Calculated properties

The band of the antisymmetric Si-C stretch of CH3 bonded to Si (mixed with the rock of CH3 bonded to Si; one mode per cell) at the reacting site after the step SiMe3(NMe2) → SiMe3* + NMe2* on α-quartz SiO2(0001), bare and siloxane-reconstructed (slab model with a cell area of 1.4 nm²) was studied in GGA-PBEsol (remark: such values missed their lab check in r2SCAN+rVV10; the product may have lower forms), where its harm. freq. equals 660 1/cm.